DFT results

vdW-DF3-opt1 run on D019 SnTi3, Ag-for-Sn substitution, x_Ag = 8.33% (remark: doubtful: the average over energy may be far from the value at the Fermi level itself, and can even change the other way) finished: DOS within ~0.4 eV of E_F = 1.244 states/eV per atom
r²SCAN+D3(BJ)+SOC run on SrPt2CuGa [I-4m2], Ag substituting for Cu, 1 in 5 finished: DOS within ~0.4 eV of E_F = 0.414 states/eV per atom
HSE06 run on InMgPd14 [No. 123], neutral Pd monovacancy (site 2 of 5), cell size N_atoms = 32 finished: DOS within ~0.4 eV of E_F = 0.766 states/eV per atom
r²SCAN run on Ta3W2 [No. 139], neutral Ta monovacancy (8-fold site), cell size N_atoms = 25 finished: DOS within ~0.4 eV of E_F = 0.928 states/eV per atom
r²SCAN run on Ge2LaNi2Zr [No. 164] finished: DOS within ~0.4 eV of E_F = 0.537 states/eV per atom
PBEsol run on CuNi8 [No. 139], neutral Ni monovacancy (next to 1 Cu and 11 Ni), cell size N_atoms = 27 finished: DOS within ~0.4 eV of E_F = 1.514 states/eV per atom, spin polarization near the Fermi level = -60.17 %, total spin magnetic moment of the cell = 13.32 Bohr magnetons, largest atomic spin magnetic moment = 0.645 Bohr magnetons
HSE06 run on Bi4Rh [No. 12], neutral Bi monovacancy, cell size N_atoms = 30 finished: DOS within ~0.4 eV of E_F = 0.452 states/eV per atom
PBEsol run on Co2PdSc3 [No. 123], Ni-for-Co substitution, 1 of 8 replaced finished: DOS within ~0.4 eV of E_F = 0.600 states/eV per atom, spin polarization near the Fermi level = 5.31 %, total spin magnetic moment of the cell = 2.046 Bohr magnetons, largest atomic spin magnetic moment = 0.512 Bohr magnetons
HSE12 run on HfRh4SiZn2 [No. 123], Ge-for-Si substitution, 1 of 4 replaced finished: DOS within ~0.4 eV of E_F = 0.167 states/eV per atom
r²SCAN+rVV10 run on CrCu3Se4 [No. 215], Ga-for-Cr substitution, 1 of 4 replaced finished: DOS within ~0.4 eV of E_F = 0.553 states/eV per atom, spin polarization near the Fermi level = 22.45 %, total spin magnetic moment of the cell = 2.305 Bohr magnetons, largest atomic spin magnetic moment = 1.780 Bohr magnetons
r²SCAN run on CaSe2Y [No. 166], P-for-Se substitution, 1 of 14 replaced finished: DOS within ~0.4 eV of E_F = 0.343 states/eV per atom
AM05 run on CoCu2Sc3 [No. 65], W-for-Sc substitution (8-fold site), x_W = 16.7% finished: DOS within ~0.4 eV of E_F = 0.833 states/eV per atom, total spin magnetic moment of the cell = 0.000 Bohr magnetons, largest atomic spin magnetic moment = 0.000 Bohr magnetons
HSE06 run on ClH2O2Yb [No. 11] finished: DOS within ~0.4 eV of E_F = 0.388 states/eV per atom
HISS run on A15 PtTi3, Au-for-Ti substitution, 1 of 24 replaced finished: DOS within ~0.4 eV of E_F = 0.640 states/eV per atom
r²SCAN run on Co5Mn4Ni [No. 123], neutral Ni monovacancy, cell size N_atoms = 40 finished: DOS within ~0.4 eV of E_F = 0.881 states/eV per atom, spin polarization near the Fermi level = 12.00 %, total spin magnetic moment of the cell = 79.48 Bohr magnetons, largest atomic spin magnetic moment = 3.305 Bohr magnetons
r²SCAN run on LuPtAs [P63/mmc] finished: DOS within ~0.4 eV of E_F = 0.230 states/eV per atom
r²SCAN+SOC run on C4Ti7Zr [No. 6], neutral C monovacancy (site 1 of 3), cell size N_atoms = 36 finished: DOS within ~0.4 eV of E_F = 0.685 states/eV per atom
r²SCAN+SOC run on AuBi2Zr6 [No. 157] finished: DOS within ~0.4 eV of E_F = 0.660 states/eV per atom
LDA run on CuGaLaMg [No. 216], In-for-Mg substitution, 1 of 8 replaced finished: DOS within ~0.4 eV of E_F = 0.421 states/eV per atom
HSE06 run on Ag9Ga2Sn16 [No. 107], middle impurity pair finished: DOS within ~0.4 eV of E_F = 0.348 states/eV per atom
r²SCAN run on C3N2Ti6 [No. 12], Cl-for-C substitution (site 1 of 2), 1 of 9 replaced finished: DOS within ~0.4 eV of E_F = 0.362 states/eV per atom
HISS run on Ir2MgNb2 [No. 127] finished: DOS within ~0.4 eV of E_F = 0.385 states/eV per atom
r²SCAN run on Hf3Rh2In3 [P31m], neutral Rh-on-Hf antisite, 48-atom cell finished: DOS within ~0.4 eV of E_F = 0.436 states/eV per atom
r²SCAN+SOC run on O2ScSn [No. 166], neutral Sn monovacancy, cell size N_atoms = 28 finished: DOS within ~0.4 eV of E_F = 0.095 states/eV per atom